[HSE06 hybrid DFT] MgZn3Se4 (P-43m), Si on Zn's site, an ordered alloy (remark: a further charge may be stable): highest stable charge = 2 e, lowest stable charge = 0.00 e
[optB86b-vdW on r2SCAN geometries] TiAlN2 (I41/amd, No. 141), vacancy-assisted Ir migration, ordered compound, not a random alloy, X_N–V_N pair (X = migrating atom) (remark: not checked against measurements): solute-vacancy binding energy (positive if they attract) = 1.21 eV
[r2SCAN with semicore states] a-In-Ga-O (cation ratio In:Ga = 1:1), O atom (bonded to 1 In and 2 Ga at 1.85 to 2.12 Å), defect-free quenched configuration #5 (remark: such values missed their lab check; a learned potential made the glass): quadrupole coupling C_Q of ¹⁷O = 5.76 MHz
[ωB97X-D3(BJ)] gaseous Zr(N(CH3)2)3(NH2NH): dipole moment = 2.59 D
[HSE06 hybrid DFT] monoclinic hafnium dioxide, nearest-neighbor Ta_Hf–S_O pair, charge -1, spin 1, on the O site with 3 Hf at a mean 2.08 Å, about C1 symmetry, nucleus: Ta with 6 O at 2.14 to 2.24 Å and 1 S at 2.33 Å, part of the defect and with the most spin (remark: transition-metal guests' couplings missed their lab check; the orbital term is left out, and may be large; the isotropic part lacks core polarization; in a test radical the isotropic part was over 25% off the all-electron value): axial ¹⁸¹Ta hyperfine coupling b (A∥ = a + 2b) = 20.7 MHz
[harmonic transition-state theory on rev-vdW-DF2] reaction Ru(C6H6)(chd)* → Ru(cyclo[CH2CHCHCHCHCH])(C6H6)* + H* on Ru(0001) precovered with 7.5 CO per nm², 1.59 nm² cell, chd: 1,3-cyclohexadiene (remark: this method missed its lab check on clean surfaces' barriers; may be too fast, as any rise to the separated fragments isn't counted): log10 of the forward rate constant in s⁻¹ (200 °C) = 3.6, log10 of the forward rate constant in s⁻¹ (300 °C) = 5.3, log10 of the forward rate constant in s⁻¹ (400 °C) = 6.5
[r2SCAN meta-GGA] wolfram (Im-3m, No. 229), vacancy-assisted Be migration, W-site substitutional–vacancy pair, vacancy also on the W site: Bader charge of Be (at the transition state) = 1.12 e, magnetic moment of Be (at the transition state) = 0 μB, relaxation volume (at the transition state) = -9.5 Å³, shortest Be-W distance (at the transition state) = 2.67 Å
[HSE06 hybrid DFT] SiO2 on Si0.75Ge0.25(110) biaxially strained to the Si lattice constant, Si atom (bonded to 1 B at 2.07 Å, 2 Si at 2.35 to 2.36 Å and 1 Ge at 2.45 Å; bonded to the added B; 0.8 Å into the Si0.75Ge0.25 from the interface) at a Si dangling bond (backed by two O and one Si) with B in place of the Si (charge 0; 1.1 Å into the amorphous SiO2 from the interface) in a stack (remark: one small model of the interface): intrinsic-atomic-orbital (IAO) charge of Si (ground state) = -0.03 e
[transition-state theory with Eckart tunneling on ωB97M-V//ωB97X-D3(BJ)] O-atom transfer RuH2(PF3)3(g) + N2O(g) → RuH2(O)(PF3)3(g) + N2(g) (remark: this method missed its lab check on rates; needs a change of spin, so may be far slower; a far lower saddle may exist): log10 of the reaction probability per collision (100 °C, singlet path, high-pressure limit) = -20.0, log10 of the reaction probability per collision (200 °C, singlet path, high-pressure limit) = -16.6, log10 of the reaction probability per collision (300 °C, singlet path, high-pressure limit) = -14.3, log10 of the reaction probability per collision (400 °C, singlet path, high-pressure limit) = -12.7
[r2SCAN meta-GGA] Ga3AlP4 (P-43m, No. 215), As_i center, chemically ordered alloy: Bader charge of the As atom (defect charge -1) = -0.79 e
[r2SCAN ΔSCF on r2SCAN+rVV10 geometries] fluorinated wurtzite ZnO(10-10), with 11.9 F per nm², Cl atom (in Cl3Ti; bonded to Ti; one of 2 alike) of reacted TiCl4 (split into Cl3Ti (on F, O and Zn) and Cl (on Zn)), coverage 0.75 per nm² (remark: its lab check passed, but had no case like this; the surface is metastable, as it has a lower form; other products may be lower): core-level Cl 2p3/2 binding energy (from the vacuum level of the adsorbate-free surface, calibrated to one measured line) = 205.42 eV
[r2SCAN+rVV10] isolated Pt adatom on Ti(0001) under 1.5% biaxial compressive strain (remark: not checked against measurements): hopping diffusion barrier in the easiest direction = 0.188 eV
[transition-state theory on rev-vdW-DF2//r2SCAN+rVV10] H-covered InN(000-1), reaction H* + H* → H2(g) (recombinative desorption) at two neighbouring top atoms (N-H and N-H), H on three top atoms in four, 1.30 nm² cell (remark: r2SCAN+rVV10 missed its lab check on barriers; a spin crossing wasn't calculated): log10 of the rate constant of crossing the barrier in s⁻¹ (400 °C) = -19.5, log10 of the rate constant of crossing the barrier in s⁻¹ (550 °C) = -13.2, log10 of the rate constant of crossing the barrier in s⁻¹ (700 °C) = -8.9
[r2SCAN+rVV10//rev-vdW-DF2] dissociation of adsorbed Al(CH3)3 into adsorbed Al(CH3)2 and CH3 on Al-terminated Al3Ti(110) with 17.9 preadsorbed Ti atoms per nm², surface cell area 1.4 nm² (remark: the same calculation in rev-vdW-DF2 missed its lab check on clean surfaces' barriers; the surface itself rearranges; the program warned about an electronic state; an adsorbed state may be short-lived; it may split as it lands; no saddle was found on the path): energy of the proposed path's top above the adsorbed reactant = 0.07 eV
[PBEsol on r2SCAN geometries] ScAl (Pm-3m, No. 221), vacancy-assisted Pd migration, Al-site substitutional–vacancy pair, vacancy also on the Al site (remark: the same calculation in r2SCAN missed its lab check; the whole cell distorts, so it may depend on the cell's size; an upper bound): activation energy of diffusion at a fixed vacancy concentration = 2.43 eV
[PBE0-D3(BJ)/SMD//B3LYP-D4] the aqueous cleavage of the Ti-O bond of Ti(OH)F2-OTi(OH)3 (a cluster model of TiO2) by HF, 3 further explicit waters, etchant at 1 mol/L, an alternative to the lowest path found, a path on which the metal first binds the new group (remark: this method missed its lab check; the metal has fewer neighbors than in many solids, so may react far more easily than its film; the metal may hold too few waters; ωB97M-V's barriers on metals are below measured ones; forms with a further bridge, which can be much lower, were left out): Gibbs energy barrier at 25 °C (largest rise from the reactants or any minimum reached first) = 45.0 kJ/mol
[HSE06 hybrid DFT] tetragonal SrTiO3 (I4/mcm), Ru on Ti's site, charge +1, spin 3/2, about C1 symmetry, nucleus: Sr with 12 O at 2.66 to 2.85 Å, 3.4 Å from the atom with the most spin, mean of 3 alike (remark: some of the distortion may be the host's own; the isotropic part lacks core polarization): principal ⁸⁷Sr hyperfine value (smallest in size) = -0.33 MHz, principal ⁸⁷Sr hyperfine value (middle in size) = -0.35 MHz, principal ⁸⁷Sr hyperfine value (largest in size) = -0.70 MHz
[RPBE on r2SCAN geometries] trimolybdenum silicide (Pm-3n, No. 223), vacancy-assisted Ca migration, Mo sublattice, paired with V_Mo, rich limits at the elemental references or the onset of spontaneous vacancy formation, other compounds not considered (remark: the same calculation in r2SCAN missed its lab check; diffusion in real samples may be far faster): activation energy of diffusion with equilibrium vacancies (Mo-rich) = 4.40 eV, activation energy of diffusion with equilibrium vacancies (Si-rich) = 3.99 eV
[RPBE//rev-vdW-DF2] the reaction Si3H8* → SiH3SiH2* + SiH3* on Si-terminated TaSi2(10-12) precovered with 7.9 CH3 per nm², 1.53 nm² cell (remark: the surface itself rearranges; the layer rearranges into a higher form than its reference, and a lower one may exist; an adsorbed state may be short-lived; the layer has a lower arrangement that the search missed; counts from the reactant's rearranged layer; the top may be too high, as its layer is in a higher form than the reactant's; further bonds break past the saddle): reverse activation barrier from the separately adsorbed products = 1.74 eV
[HSE06 ΔSCF on r2SCAN geometries] 4H-carborundum, nearest-neighbor C_Si–As_Si pair, 4H polytype, charge +1, on the Si site with 4 C at 1.88 to 1.89 Å, atom: C with 4 C at 1.67 to 1.68 Å, part of the defect (remark: such values missed their lab check): core-level C 1s binding-energy shift (relative to the mean over C's sites in the perfect crystal) = 3.97 eV
[r2SCAN on r2SCAN+rVV10 geometries] SnO2 (amorphous), reaction Sn-O + H2O → Sn-OH + H-O of one molecule with one Sn-O bond, lowest-lying among such bonds considered (remark: the same calculation in r2SCAN+rVV10 missed its lab check on reaction energies; a learned potential made the glass; the search is unsure in glasses with a metal; the attacked bond doesn't fully break): reaction energy (from the free gas and the empty glass, negative if favourable) = -1.38 eV
[DFT (PBEsol)] pristine Mo(110) slab, band of the antisymmetric C-H stretch of CH2 bonded to C and three Mo (one mode per cell) at the reacting site before the step Et* → CH2=CH2* + H* (earlier: Et is adsorbed alone), cell area 1.1 nm² (remark: such values missed their lab check in r2SCAN+rVV10): harmonic wavenumber = 2538 cm-1
[HSE06 hybrid DFT] O vacancy with added 2 F near the interface of La-doped HfO2/SiO2 on Si(001), d = 0.2 Å into a-HfO2 from the first SiO2/HfO2 interface (interface 2) (remark: one site in one model): net spin moment (charge state 0) = 0.00 μB
[r2SCAN meta-GGA] Si-for-Ga substitution at a Ga dangling bond with three N back-bonds near the interface of Si3N4 on polar GaN surfaces, 0.6 Å deep in GaN, interface 1, Ga-face (0001) GaN/Si3N4 (remark: one site in one model; the same calculation in HSE06 missed its lab check): transition level above valence band of GaN (+2/+1) = 1.00 eV, transition level above valence band of GaN (+1/0) = 1.76 eV